DFT results

Task: estimate the RPA@r2SCAN result for tetragonal Li4Be2SnGe in P-4m2, #115.
Answer: mixing enthalpy with respect to F-43m Li2BeSn and F-43m Li2BeGe 12.11 meV per atom